Calculated properties

1. PbRuSe₄ in Cmmm: MACE-MPA-0 (machine-learned potential) mean atomic volume 27 A^3/atom
2. PtGeO2 in P4mm: HSE06@PBE calculated band gap 1.8 eV
3. TaGeSi in Fdd2: r2SCAN mean atomic volume 15 A^3/atom
4. TaNiP in Pnma: PBE calculated E_CBM − E_VBM over the mesh k-points only (may exceed the true E_g, taken as 0 if below 0.1 eV) 0.00 eV
5. GeSnSe4, sheet, +3.2% biaxial strain in its plane: LDA IP 6.3 eV
6. ReMo₃Se₈ in Imm2: PBE+D3(BJ) formation energy -0.5 eV per atom
7. MgSiO3 in C2/m: r2SCAN+D3(BJ)-ATM hole effective mass m_h* harmonically averaged over directions 2.544 m_0
8. Y₃Pd₄ in R-3: LDA density of electronic states g(E) within roughly 0.4 eV on either side of the Fermi level 0.512 states/eV per atom
9. MnFe₂Ni₉ in P-3m1, -1.5% isotropic strain within the (0001) plane: WC density of electronic states g(E) within roughly 0.4 eV on either side of the Fermi level 0.838 states/eV per atom, spin polarization ratio near the Fermi energy -29.73 %, largest atomic spin magnetic moment 3.036 μ_B
10. Cr₄S₃OBr₄, ultrathin sheet, under an in-plane biaxial strain of +1%: HSE03 net magnetization 1.0 μ_B/atom
11. Na2O in Pn-3m: PBE+U lowest Γ-point phonon frequency excluding acoustic modes (imaginary reported as negative) 18.46 cm⁻¹
12. NaLi3Mn4O8 in C2/m: PBE+U mean atomic volume 10 A^3/atom